Calculated properties

The reaction N-H* + MoF6 → N-MoF5* + HF at a full inhibitor layer of acetic acid (bound by AcOH + NH2* → C2H3O2* + NH3; 4.3 per nm²), less one molecule per cell, on a-Si<sub>3</sub>N<sub>4</sub> surface bearing 4.3 NH<sub>2</sub> groups and 4.3 NH groups per nm² (10 Pa gas pressure, 1.16 nm² cell) was studied in transition-state theory on optB88-vdW//r²SCAN+rVV10 (remark: not checked against measurements; its edge-sharing tetrahedra may be unusually reactive; one patch of a glass that a learned potential made; the slab has a lower form; with estimated vibrations), where its log10 of the net rate per site in s⁻¹, ignoring competing reactions (250 °C) equals -4.2, its log10 of the net rate per site in s⁻¹, ignoring competing reactions (400 °C) equals -3.3 and its log10 of the net rate per site in s⁻¹, ignoring competing reactions (550 °C) equals -2.7. an antiparallel SnSe<sub>2</sub> homobilayer with an interlayer registry midway between AbC AcB and AbC BaC (out-of-plane pressure of 2 GPa, stacking labeled bottom to top, anions in uppercase) was studied in HSE06-D3(BJ) on r²SCAN+rVV10 geometries (remark: not checked against measurements; sensitive to the layer spacing, which this method didn't relax), where its energy (enthalpy) relative to AbC AcB stacking equals 54.80 meV per unit cell.